HfIrGe (space group P63mc), neutral Hf vacancy, 36-atom cell, from the pure elements
functional: r2SCAN
ΔE_f: 3.35 eV

Al5P2Sb3 (space group I-4m2), As substituting for P, 1 in 10
functional: r2SCAN
calculated largest eigenvalue gap in the neighborhood of the Fermi level: 1.048 eV
calculated HOMO-LUMO energy gap ΔE_HL: 1.048 eV

MgCd2O3 (space group Cmc2_1)
functional: LDA
calculated largest eigenvalue gap in the neighborhood of the Fermi level: 0.691 eV
calculated HOMO-LUMO energy gap ΔE_HL: 0.691 eV

TaSn3S4Se4 (space group P2/m), iodine dopant on a selenium site (I_{Se}) (next to 3 Sn), sublattice concentration 1/8
functional: r2SCAN+D3(BJ)
lattice parameter a: 6.593 angstrom
b: 3.708 angstrom
cell parameter along the c axis: 12.27 angstrom
average of the 3 shortest interatomic distances from the doping site: 3.018 angstrom
per-atom volume change ΔV/V_0: 3.116 %

SrCaMg2Zn2Ge4 (space group C222)
functional: PET-OMAD-S (machine-learned potential)
volume: 20.7 A^3/atom

SrCaNi4Sn2 (space group P-6m2), Zn substituting for Sn, 25% Zn
functional: r2SCAN
lattice parameter a: 4.292 angstrom
cell parameter along the c axis: 10.11 angstrom
average of the 6 shortest interatomic distances from the doping site: 2.491 angstrom
per-atom volume change ΔV/V_0: -2.288 %

WIr2Ga (space group P4/mmm), (110) facet, d_slab = 8.0 Å
functional: HSEsol+SOC
calculated E_gap: 0.00 eV

Mg2ScNbO6 (space group R3), Cl substituting for O (site 1 of 2), 1 in 24
functional: r2SCAN
cell spin magnetic moment: 1 μB
maximum local spin moment: 0.476 μB

MoSi2-type Au2Al (space group I4/mmm), (101) surface, 12.4 Å film
functional: r2SCAN
surface energy per unit area: 1.21 J/m²

SrPd2Sb2, (100) surface slab, ≈14 Å thick, Pd → Ni substitution at the outermost Pd sites
functional: HISS
calculated E_gap: 0.00 eV

MoGaO4 (space group I4_1md), (110) facet, d_slab = 9.2 Å
functional: r2SCAN
work function φ: 5.31 eV

V4O3F5 (space group Imm2)
functional: r2SCAN
maximum local spin moment: 1.942 μB

HfTiSi2O8 (space group Pm), S substituting for O (site 8 of 8), 1 in 32
functional: MACE-MPA-0 (machine-learned potential)
substitution energy: 5.09 eV

Na2PdCl6, sheet
functional: PBEsol
valence band maximum below the vacuum level: 7.75 eV

CuSiO3 (space group Pmma), calcium dopant on a copper site (Ca_{Cu}), sublattice concentration 1/8
functional: r2SCAN+D3(BJ)
remark: not the ground state
lattice parameter a: 9.180 angstrom
b: 2.833 angstrom
cell parameter along the c axis: 4.501 angstrom
average of the 4 shortest interatomic distances from the doping site: 2.228 angstrom
per-atom volume change ΔV/V_0: 3.890 %

Hf2ZrS3Se3 (space group P31m)
functional: MACE-MPA-0+D3(BJ) (machine-learned potential)
enthalpy of formation: -1.53 eV atom⁻¹

Mg8SiGe3 (space group Pm-3m), antimony dopant on a germanium site (Sb_{Ge}), sublattice concentration 1/6
functional: LAK
remark: doubtful: it includes the strain energy of another functional's geometry
substitution energy: 0.41 eV

Mg4AgCu (space group I422), (100) facet, d_slab = 9.7 Å
functional: EAM (force field)
surface energy per unit area: 0.57 J/m²

Fe2Pt3Ni (space group P4/mmm)
functional: PBEsol
enthalpy of formation: -0.17 eV atom⁻¹

BaIrGe (space group P4/nmm), (100) facet, d_slab = 10.5 Å
functional: r2SCAN
surface energy per unit area: 0.79 J/m²

MgY2Sc (space group P4/mmm)
functional: optPBE-vdW
mean density of states in a window of roughly ±0.2 eV centred on E_F: 1.582 states/eV per atom
average band velocity magnitude at E_F: 1.849 10⁵ m/s
arithmetic mean of the Voigt and Reuss shear moduli: 17.93 GPa
E_VRH: 47.11 GPa
C11: 67.14 GPa
C12: 22.43 GPa

PtPdTe3Se (space group P3m1), 2D sheet, layer number N = 1
functional: rVV10
enthalpy of formation: -0.19 eV atom⁻¹

V5RhPt4 (space group P4/mmm)
functional: r2SCAN
enthalpy of formation: -0.57 eV atom⁻¹

Mg2Zn4S3Se3 (space group Pm), neutral selenium vacancy (V_{Se}) (site 2 of 3), 24-atom host supercell, chemical potentials taken from the elemental phases
functional: optB88-vdW
remark: doubtful: it includes the strain energy of another functional's geometry
ΔE_f: 3.64 eV

PdNi2RhO6 (space group R3)
functional: r2SCAN
volume: 10.1 A^3/atom

SrCa3Ge2 (space group Pmc2_1)
functional: HSE06
enthalpy of formation: -0.64 eV atom⁻¹

Ba3SrMg2Si4O14 (space group Cm)
functional: PBEsol
enthalpy of formation: -3.07 eV atom⁻¹

Ag2RhCl6 (space group R-3), sheet, 2 layers
functional: r2SCAN+D3(BJ)
mean density of states in a window of roughly ±0.2 eV centred on E_F: 1.220 states/eV per atom

TlMo2O2Cl7 (space group P-1), scandium dopant on a molybdenum site (Sc_{Mo}) (5-fold site), sublattice concentration 1/8
functional: HSE06
remark: doubtful: it includes the strain energy of another functional's geometry
substitution energy: 0.02 eV

Sc6Ru5Ag (space group Immm), (001) facet, d_slab = 13.5 Å
functional: PBEsol
mean density of states in a window of roughly ±0.2 eV centred on E_F: 0.710 states/eV per atom

RhNiSi4 (space group R-3m), (11-20) surface, 5.8 Å film
functional: HSE06
work function φ: 4.89 eV

NiNbO4 (space group C2/m), (100) facet, d_slab = 11.4 Å
functional: r2SCAN+rVV10
calculated E_gap: 0.00 eV